Simulation summary

When a full inhibitor layer of benzotriazole (bound by benzotriazole + OH* → C6H4N3* + H2O) on non-crystalline Al2O3 with 7.2 surface OH groups per square nanometer (1.11 nm² supercell, coverage of 3.6 molecules/nm²) is calculated with r2SCAN+rVV10 (remark: one patch of a glass that a learned potential made; the slab has a lower form), the mean d_N-Al at the adsorbate-surface interface is 1.94 Å, the mean Bader charge summed over the atoms of a molecule's largest adsorbed fragment is -0.82 e and the change in the cell's dipole moment from the uninhibited surface (positive if its positive end points outward) is 0.09 e Å.